Calculated properties

rhombohedral perovskite BiAlO3, In incorporated on the Al sublattice (In_Al), 1/8 substitution; r2SCAN; calculated maximum bandgap in the neighbourhood of the Fermi energy: 3.302 eV; calculated energy separation between the highest filled and lowest empty states: 3.302 eV